{"compound": "W(110) (clean surface)", "system": "surface W atom (bonded to 10 W, and to 2 C of the adsorbate; level with the adsorbate-free surface's top heavy atom) beside the adsorbed product of the step W(CO)5* → W(CO)4* + CO* (earlier: W(CO)6 dissociates at its bond to CO), surface coverage 0.88 nm⁻²", "method": "r2SCAN ΔSCF on r2SCAN+rVV10 geometries", "remark": "its lab check passed, but had no case like this; the product may have lower forms", "W 4f7/2 binding energy (referenced to the Fermi level, calibrated to one measured line) [eV]": 31.06, "W 4f7/2 CLS relative to the substrate component [eV]": -0.33, "initial-state contribution to the substrate-referenced tungsten 4f7/2 binding-energy shift [eV]": -0.26, "final-state contribution to the W 4f7/2 core-level shift relative to the substrate peak [eV]": -0.07}